Relaxed structures from a DFT study of dicobalt hexacarbonyl tert-butylacetylene adsorbed on hydroxylated monoclinic HfO2(-111), with 2.3 terminal OH and 2.3 bridging OH per nm²

They can include metastable forms and reference structures, such as a clean host or a free molecule. Learned potentials proposed many of the starting structures, and made any amorphous part.

A slab (C12Co2H22Hf36O84), relaxed in r2SCAN+rVV10 with the first 45 atoms held:
156
Lattice="11.8704 0 0 -4.9449 11.0328 0 0 0 35" pbc="T T F"
H 5.751 0.775 5.004
H 0.148 4.439 5
H 6.411 8.122 5.001
O 6.536 0.742 5.556
O 0.933 4.409 5.553
O 7.196 8.091 5.554
H 7.313 2.317 5.789
H 1.708 5.995 5.787
H -3.897 9.674 5.787
O 7.827 3.063 6.194
O 2.221 6.74 6.193
O -3.384 10.418 6.194
O 10.59 0.437 6.717
O 4.985 4.115 6.717
O -0.62 7.793 6.717
O 4.18 0.523 6.891
O -1.425 4.201 6.891
O 4.84 7.878 6.891
O 1.743 1.992 7.309
Hf 9.5 2.307 7.263
O 8.008 5.67 7.308
Hf 3.895 5.984 7.263
O 2.403 9.348 7.307
Hf -1.71 9.662 7.263
Hf 6.26 0.164 7.485
O 8.253 0.694 7.528
Hf 3.756 2.563 7.468
Hf 0.655 3.841 7.484
O 2.648 4.372 7.528
Hf -1.849 6.241 7.467
Hf 6.92 7.519 7.484
O -2.957 8.05 7.527
Hf 4.416 9.918 7.467
Hf 0.508 0.409 7.787
Hf 6.774 4.087 7.787
Hf 1.168 7.764 7.787
O 5.817 2.115 8.188
O 0.213 5.793 8.187
O 6.478 9.47 8.187
O -0.555 2.245 8.378
O 5.71 5.923 8.378
O 0.104 9.6 8.378
O 8.502 3.201 8.729
O 2.897 6.879 8.728
O -2.708 10.556 8.728
O 3.698 2.766 9.432
O -1.906 6.447 9.438
O 4.362 10.12 9.432
O 6.613 0.149 9.785
O 1.006 3.829 9.789
O 7.279 7.503 9.794
O 0.204 0.296 9.938
O 6.47 3.98 9.939
O 0.864 7.654 9.941
Hf 5.492 1.975 10.291
Hf -0.119 5.661 10.302
Hf 6.157 9.329 10.294
Hf -0.268 2.277 10.544
O 4.221 0.413 10.604
O -1.382 4.091 10.616
Hf 5.997 5.958 10.562
O 4.886 7.768 10.607
Hf 0.388 9.634 10.555
O 9.625 1.683 10.674
O 4.022 5.357 10.682
Hf 2.913 7.173 10.748
O -1.585 9.034 10.686
Hf 8.509 3.498 10.751
Hf -2.698 10.848 10.753
Hf 8.364 0.122 10.975
Hf 2.755 3.793 10.977
Hf -2.844 7.468 11
O 1.767 1.79 11.349
O 2.433 9.15 11.343
O 8.03 5.471 11.361
O 7.231 1.954 11.503
O 1.635 5.633 11.506
O -3.973 9.304 11.516
O 4.549 2.995 11.839
O 5.216 10.357 11.841
O -1.059 6.669 11.866
O -0.282 2.537 12.575
O 5.982 6.232 12.598
O 0.382 9.918 12.581
O 8.804 3.515 12.915
O 3.228 7.207 12.925
O -2.401 10.888 12.93
O 2.412 3.654 13.065
O -3.184 7.328 13.098
O 3.094 11.03 13.064
Hf 1.471 1.683 13.505
Hf 7.732 5.357 13.513
Hf 2.138 9.043 13.478
O 5.601 1.385 13.779
Hf 7.59 1.928 13.792
Hf 4.494 3.209 13.797
O 0 5.071 13.775
Hf 1.996 5.602 13.77
Hf -1.111 6.885 13.846
O 6.254 8.747 13.78
Hf -3.617 9.28 13.804
Hf 5.16 10.575 13.8
O 0.246 0.095 14.004
Hf -1.261 3.47 14.037
O 6.511 3.765 14.003
O 0.924 7.45 13.961
Hf 5.003 7.149 14.093
Hf -0.611 10.826 14.076
O 9.663 1.573 14.422
O 4.062 5.211 14.368
O -1.54 8.918 14.365
O 3.256 1.687 14.56
O -2.349 5.318 14.57
O 3.917 9.06 14.559
O 0.418 2.712 15.104
O 6.706 6.376 15.111
O 1.129 10.051 15.069
H 1.633 10.822 15.439
H 0.936 3.464 15.489
H 7.223 7.12 15.515
O 7.34 1.318 15.745
O 1.754 5.021 15.73
O -3.867 8.694 15.744
H 8.182 1.331 16.21
H 2.602 4.867 16.157
H -3.051 8.638 16.249
O -0.515 7.079 16.397
O 4.036 7.098 16.56
O -1.093 10.705 16.66
C 0.398 7.408 17.012
H 2.669 10.3 17.148
C 3.099 7.372 17.171
C -0.464 10.317 17.543
C 2.244 9.735 17.961
Co 1.72 7.861 18.104
Co 0.562 9.856 18.913
H 5.076 8.789 19.047
C 2.446 9.317 19.214
C 1.586 6.606 19.372
H 9.308 0.159 19.503
C 5.549 0.379 19.717
H 4.332 7.46 19.952
C 4.629 8.508 20.003
C -0.362 8.919 20.11
O 5.54 1.396 20.238
O 1.547 5.775 20.154
C 3.431 9.409 20.341
C 3.917 10.863 20.443
H 8.046 0.508 20.695
H 5.39 8.611 20.779
O -0.939 8.294 20.873
H 4.672 10.941 21.228
H 2.442 7.949 21.617
C 2.809 8.975 21.667
H 1.974 9.625 21.936
H 3.554 9.029 22.464

A slab (C12Co2H22Hf36O84), relaxed in r2SCAN+rVV10 with the first 45 atoms held:
156
Lattice="11.8704 0 0 -4.9449 11.0328 0 0 0 35" pbc="T T F"
H 5.751 0.775 5.004
H 0.148 4.439 5
H 6.411 8.122 5.001
O 6.536 0.742 5.556
O 0.933 4.409 5.553
O 7.196 8.091 5.554
H 7.313 2.317 5.789
H 1.708 5.995 5.787
H -3.897 9.674 5.787
O 7.827 3.063 6.194
O 2.221 6.74 6.193
O -3.384 10.418 6.194
O 10.59 0.437 6.717
O 4.985 4.115 6.717
O -0.62 7.793 6.717
O 4.18 0.523 6.891
O -1.425 4.201 6.891
O 4.84 7.878 6.891
O 1.743 1.992 7.309
Hf 9.5 2.307 7.263
O 8.008 5.67 7.308
Hf 3.895 5.984 7.263
O 2.403 9.348 7.307
Hf -1.71 9.662 7.263
Hf 6.26 0.164 7.485
O 8.253 0.694 7.528
Hf 3.756 2.563 7.468
Hf 0.655 3.841 7.484
O 2.648 4.372 7.528
Hf -1.849 6.241 7.467
Hf 6.92 7.519 7.484
O -2.957 8.05 7.527
Hf 4.416 9.918 7.467
Hf 0.508 0.409 7.787
Hf 6.774 4.087 7.787
Hf 1.168 7.764 7.787
O 5.817 2.115 8.188
O 0.213 5.793 8.187
O 6.478 9.47 8.187
O -0.555 2.245 8.378
O 5.71 5.923 8.378
O 0.104 9.6 8.378
O 8.502 3.201 8.729
O 2.897 6.879 8.728
O -2.708 10.556 8.728
O 3.697 2.767 9.433
O -1.907 6.447 9.438
O 4.364 10.122 9.433
O 6.614 0.148 9.785
O 1.007 3.828 9.788
O 7.279 7.504 9.794
O 0.206 0.297 9.939
O 6.47 3.981 9.939
O 0.864 7.654 9.941
Hf 5.491 1.976 10.292
Hf -0.12 5.66 10.303
Hf 6.157 9.33 10.295
Hf -0.267 2.277 10.544
O 4.222 0.413 10.605
O -1.382 4.091 10.616
Hf 5.997 5.959 10.556
O 4.885 7.769 10.606
Hf 0.39 9.634 10.552
O 9.626 1.682 10.676
O 4.021 5.357 10.679
Hf 2.911 7.171 10.749
O -1.584 9.034 10.685
Hf 8.509 3.498 10.751
Hf -2.697 10.849 10.754
Hf 8.365 0.121 10.977
Hf 2.755 3.793 10.98
Hf -2.842 7.469 11.001
O 2.434 9.149 11.343
O 1.769 1.792 11.353
O 8.029 5.473 11.363
O 7.232 1.952 11.499
O 1.631 5.628 11.509
O -3.971 9.305 11.516
O 4.548 3 11.842
O 5.216 10.355 11.846
O -1.057 6.669 11.865
O -0.277 2.54 12.575
O 5.98 6.235 12.592
O 0.383 9.913 12.579
O 8.8 3.513 12.91
O 3.22 7.197 12.918
O -2.396 10.89 12.93
O 2.42 3.657 13.074
O -3.179 7.333 13.102
O 3.093 11.027 13.068
Hf 1.474 1.683 13.51
Hf 7.728 5.357 13.511
Hf 2.14 9.037 13.479
O 5.596 1.391 13.76
Hf 7.589 1.929 13.788
Hf 4.493 3.21 13.802
O -0.004 5.072 13.781
Hf 1.989 5.604 13.778
Hf -1.117 6.884 13.849
O 6.263 8.749 13.783
Hf -3.614 9.285 13.81
Hf 5.159 10.572 13.807
O 0.247 0.098 14.002
Hf -1.264 3.464 14.034
O 6.505 3.771 13.996
O 0.921 7.45 13.977
Hf 5.003 7.151 14.079
Hf -0.602 10.824 14.069
O 9.661 1.571 14.415
O 4.058 5.229 14.399
O -1.533 8.929 14.377
O 3.922 9.04 14.544
O 3.261 1.68 14.573
O -2.358 5.31 14.561
O 0.415 2.71 15.104
O 6.695 6.381 15.114
O 1.148 10.062 15.068
H 1.658 10.832 15.439
H 0.937 3.46 15.491
H 7.216 7.123 15.515
O 7.316 1.351 15.733
O 1.747 5.007 15.738
O -3.856 8.696 15.749
H 2.608 4.872 16.147
H 8.15 1.303 16.21
O -0.698 6.95 16.308
H -3.037 8.657 16.253
O 3.885 7.266 16.779
O -0.945 10.652 16.842
C 0.144 7.159 17.061
C 2.919 7.378 17.387
C -0.123 10.292 17.561
O 3.766 10.473 17.622
C 2.719 10.241 18.014
Co 1.381 7.414 18.288
H -2.078 7.389 18.626
Co 1.134 9.811 18.72
C 1.498 5.776 18.904
H -2.22 9.128 18.947
O 1.601 4.706 19.288
C -2.157 8.142 19.412
C 0.334 8.318 19.699
C 5.949 0.095 19.865
H -3.091 7.965 19.948
C 1.651 8.393 19.945
H -0.872 5.889 20.251
C -0.977 8.062 20.38
O 5.891 0.956 20.615
H 2.377 8.324 20.74
C -0.93 6.664 21.016
H -1.241 10.115 21.056
C -1.151 9.116 21.484
H -1.839 6.496 21.597
H -0.071 6.562 21.681
H -2.061 8.906 22.049
H -0.305 9.108 22.175
